{"formula": "rearranged form of amorphous Si3N4 with NH2 and NH, then modified (added HF: 1.7 per nm²)", "case": "recoil ejection of Si(NH2)2 from the surface, kick along the outward normal to the group Si(NH2)2 as a whole, which has 2 Si-N bonds to the surface and whose Si lies 1.98 Å below the highest atom, 1.16 nm² cell at 0 K, one trajectory after a recoil of 13.83 eV", "xc": "r²SCAN molecular dynamics", "remark": "a learned potential made the glass", "rise of the Si(NH2)2 (at 8.11 fs) [Å]": 0.520, "rise of the Si(NH2)2 (at 16.86 fs) [Å]": 1.01, "rise of the Si(NH2)2 (at 28.86 fs) [Å]": 1.51, "rise of the Si(NH2)2 (at 48.36 fs) [Å]": 2.02, "rise of the Si(NH2)2 (at 78.3 fs) [Å]": 2.50, "rise of the Si(NH2)2 (at 114.73 fs) [Å]": 3.01}
{"formula": "diffusion of subsurface H toward the Si/Ti-terminated TiSi(210) surface", "case": "axes b < c < a, the most weakly bound atom of an adsorbed layer of 10.3 H atoms/nm² (10 per cell), with the others left on the surface, from its most stable site 2.15 to 4.3 Å deep to that up to 2.15 Å deep", "xc": "BEEF-vdW on rescaled rev-vdW-DF2 geometries", "remark": "not checked against measurements; the saddle leads to a state with another adatom moved", "overall barrier (without zero-point energy) [eV]": 0.74}
{"formula": "the aqueous cleavage of the Si-Si bond of SiH(SiH3)(OH)-SiH3 (a cluster model of silicon) by HF2⁻ with NH4⁺", "case": "3 further explicit waters, etchant at 1 mol/L, its parts already together, associative path", "xc": "ωB97M-V/SMD//B3LYP-D4", "remark": "this method missed its lab check", "Gibbs energy barrier at 25 °C (largest rise from the reactants or any minimum reached first) [kJ/mol]": 76.1, "log10 of the Eyring rate per bond in s⁻¹ (25 °C, 1 mol/L of preassociated etchant)": -0.5}
{"formula": "pristine Mo(110) slab", "case": "band of the umbrella of CH3 bonded to N (2 modes per cell) at the reacting site before the step NMe2* → NMe* + CH3* (earlier: NMe2 is adsorbed alone), 1.1 nm² cell", "xc": "rev-vdW-DF2", "remark": "such values missed their lab check in r2SCAN+rVV10", "harmonic wavenumber (intensity-weighted mean) [cm-1]": 1404}